First-principles data

Within DFT-PBEsol, Ag5PS4ICl [Pm] is found to have a D_calc of 5.492 g/cm³, a mean nearest-neighbour distance of 2.344 angstrom, a mean bond length at the I site for 5-fold coordination of 2.931 angstrom and a mean bond length at the Cl site for 5-fold coordination of 2.787 angstrom. Within DFT-PBEsol, LaNi4Al [P-6m2] is found to have an a-axis length of 5.114 angstrom and a lattice parameter c of 3.829 angstrom. Within DFT-HSE06, a (110)-oriented surface of zinc-blende HgTe (t_film = 7.0 Å) is found to have a calculated bandgap energy of 1.3 eV. In the lab, bulk HgTe (F-43m) shows a band gap of 0.0 eV (300 K). β-Ga2Se3 [Cc] was studied in PBE+D3(BJ), where its enthalpy of formation equals -0.6 eV/atom. Measurements on Ga2Se3 (phase not stated) find a formation enthalpy of -405.85 kJ/mol (298 K).